Simulation summary

Compound  Symmetry  System  Theory  Remark  Surface energy per unit area [J m⁻²]
Heusler AlNi₂Hf  No. 225  (110) facet, 4.3 Å thick layer  HSE12s+SOC  doubtful: it includes the strain energy of another functional's geometry  1.83
SrIn2I4  C2/m  (100) surface, 18.2 Å film  HSE12  doubtful: it includes the strain energy of another functional's geometry  0.03